| Formula | Case | Method | Remark | Cerium character of the conduction band edge [%] | Spin splitting at the bottom of the conduction band (E_minority − E_majority) [eV] |
|---|---|---|---|---|---|
| In2O3 (Ia-3) with Ce on 6.25% of the In sites (1.9×10²¹ cm⁻³) | periodic array of neutral dopants, site beside 6 O, at the undoped r2SCAN lattice, site symmetry 2, no spin-orbit coupling | LAK on r²SCAN geometries | not checked against measurements; another form is close in energy, and other methods may prefer it; dopant states pin the Fermi level, so the carrier count is an estimate | 0.8 | 0.004 |